DFT results

CHNH on Al/Co-terminated CoAl(110) by optB88-vdW//rev-vdW-DF2 (remark: the same calculation in rev-vdW-DF2 missed its lab check) => formation energy relative to CH₄(g), NH₃(g) and H₂(g) 0.65 eV
a-InGaZnO (In:Ga:Zn = 1:3:6), Zn atom (bonded to 4 O and 1 H; to 5 O without the defect; 1.68 Å from the defect) at an O vacancy holding two H (charge 0; as two H on metals; the missing O was bonded to 1 Ga and 3 Zn; nearest metals Ga at 1.9 Å, Zn at 2.0 Å, Zn at 2.0 Å, Zn at 2.3 Å and Ga at 3.4 Å) by r2SCAN meta-GGA (remark: not checked against measurements; a learned potential made the glass; with the core hole its sign may differ) => initial-state contribution to the Zn 1s binding energy shift from the average over Zn atoms in the defect-free film 0.51 eV, initial-state zinc 1s core-electron binding energy minus that of the same atom without the defect 0.12 eV
crystalline silicon (Fd-3m) doped to 1.5×10²¹ cm⁻³ with substitutional tellurium (3.12 atomic percent), periodic neutral impurities, r2SCAN lattice of the undoped host, spin-orbit coupling neglected by r2SCAN meta-GGA (remark: not checked against measurements) => Fermi level relative to the conduction band minimum of the undoped host at the same electron concentration with a jellium background 0.523 eV
aqueous cleavage of the Ga-O bond of Ga(OH)2(H2O)-OSi(OH)3 (a cluster model of a silicate of Ga) by acid hydrolysis with H3O⁺, hydrolytic pathway, 1 M etchant, 3 added explicit waters by r2SCAN-D4/SMD//B3LYP-D4 (remark: this method missed its lab check; includes the metal's uptake of water; the metal may hold too few waters; forms with a further bridge, which can be much lower, were left out) => Gibbs free energy of the reactant complex relative to the separated reactants at 25 °C -13.3 kJ mol⁻¹, ΔG_TS relative to the free reactants for Ga–O bond scission at 25 °C 14.6 kJ mol⁻¹, G_rel of the product complex (25 °C, reference: infinitely separated reactants) 2.3 kJ mol⁻¹
HfO₂ + 12.5 at.% Gd + 12.5 at.% Nb (cation basis), orthorhombic Pbca, antipolar, cell and ions relaxed to zero stress, single Hf₂₄Gd₄Nb₄O₆₄ SQS cell by DFT (PBEsol) (remark: not checked against measurements) => energy relative to the polar orthorhombic Pca2_1 phase -10.6 meV per formula unit
the aqueous cleavage of the Ge-H bond of Ge(GeH3)2(SiH3)-H (a cluster model of SiGe) by OH⁻, 3 further explicit waters, etchant at 1 mol/L, direct path with no adduct by ωB97M-V/SMD//B3LYP-D4 (remark: this method missed its lab check; no saddle was found, so a constrained structure stands in for it) => electronic energy of the first transition state relative to the separated reactants (Ge-O forms and Ge-H breaks) 71.0 kJ/mol
a-In-Zn-O (cation ratio In:Zn = 1:3), Zn atom (bonded to 4 O; 3.43 Å from the defect) at an O vacancy holding one H (charge -1; as H on metal; the missing O was bonded to 4 Zn; nearest metals Zn at 1.3 Å, Zn at 1.7 Å, Zn at 1.7 Å, Zn at 2.8 Å and In at 3.3 Å) by r2SCAN meta-GGA (remark: not checked against measurements; a learned potential made the glass; it may ionize in a larger cell; metals trap two of the electrons, and in HSE06 such forms are almost never as stable as charge +1; includes a lasting rearrangement of the glass; without the cell's charged background, about 0.2 eV higher per unit of positive charge; with the core hole its sign may differ) => initial-state contribution to the Zn 1s binding energy shift from the average over Zn atoms in the defect-free film 0.27 eV, initial-state zinc 1s core-electron binding energy minus that of the same atom without the defect 0.04 eV
aqueous reaction with reactants SiF(OH)₂(CH₃) and HF and products CH₄ and SiF₂(OH)₂, purely implicit solvation in pure water, undissociated molecules at 1 M by ωB97M-V/SMD//B3LYP-D4 (remark: checked against only a few measurements; the continuum hydrates HF too weakly) => Δ_rG(25 °C) -122.6 kJ mol⁻¹, electronic reaction energy -120.8 kJ mol⁻¹